## Mg3Sc9O2 in No. 164, Ni incorporated on the Mg sublattice (site 1 of 2), 1 out of 6
DFT-LDA results
electronic DOS in a window of about ±0.4 eV centered on the Fermi energy: 1.044 states/eV per atom

## ScTi4Rh5 in No. 123, neutral antisite Ti on the Rh sublattice (site 2 of 3), 40-atom simulation cell, with respect to the elemental phases
DFT (PBEsol) results
formation energy E_f: 1.89 eV

## SrHg3 in No. 194, Ba incorporated on the Sr sublattice, 1 out of 6
r2SCAN+rVV10 results
remark: doubtful: it includes the strain energy of another functional's geometry
substitutional energy: -0.06 eV

## CsKLaBiSe4 in No. 10
WC results
formation energy per atom: -1.27 eV per atom

## La4AgZn2Al in No. 166, Si incorporated on the Al sublattice, 1 out of 4
DFT (PBEsol) results
electronic DOS in a window of about ±0.4 eV centered on the Fermi energy: 0.931 states/eV per atom

## SrAu2SiSe4 in No. 23, (100) surface plane, thickness t = 9.8 Å
r2SCAN+D4 results
VBM depth below vacuum: 5.33 eV

## elemental tantalum in No. 229, substitutional Ni, 1 out of 32
DFT (PBEsol) results
remark: doubtful
electronic DOS in a window of about ±0.4 eV centered on the Fermi energy: 1.201 states/eV per atom

## MgLa2CoC in P4/mmm, neutral Co vacancy, 30-atom cell, from the pure elements
HSE06 hybrid DFT results
remark: doubtful: it includes the strain energy of another functional's geometry
formation energy E_f: 2.60 eV

## Sr4Ta2PN5 in C2/c, far pair
HSE12s results
remark: doubtful: it includes the strain energy of another functional's geometry
defect pairing energy (negative when pairing is favourable): -0.510 eV

## Sc3PTe in No. 11
TM results
remark: doubtful: it includes the strain energy of another functional's geometry
formation energy per atom: -1.15 eV per atom

## BaFe2Si2 in I4/mmm, (101) surface, 3.8 Å film
HSE06 hybrid DFT results
remark: doubtful: it includes the strain energy of another functional's geometry
specific surface energy: 0.46 J m⁻²

## TaNb4VC3 in No. 156, neutral antisite Ta on the vanadium sublattice, 36-atom simulation cell, with respect to the elemental phases
r2SCAN meta-GGA results
formation energy E_f: -0.40 eV

## Li3AlGa2O6 in No. 12, Zn incorporated on the Li sublattice (site 2 of 2), 1 out of 12
r2SCAN meta-GGA results
calculated maximum gap around the Fermi energy: 4.582 eV
calculated energy of the lowest unoccupied state relative to the highest occupied state: 0.000 eV

## Ni6Zn2N in No. 225, (111) surface plane, thickness t = 12.5 Å
HSE06 hybrid DFT results
remark: doubtful: it includes the strain energy of another functional's geometry
specific surface energy: 1.83 J m⁻²

## γ-molybdenum monocarbide in No. 187
DFT (PBEsol) results
electronic DOS in a window of about ±0.4 eV centered on the Fermi energy: 0.229 states/eV per atom

## CsRbCdHgSb2 in P3m1, neutral H interstitial, 24-atom cell, from the pure elements
AM05 results
remark: doubtful: it includes the strain energy of another functional's geometry
formation energy E_f: 0.84 eV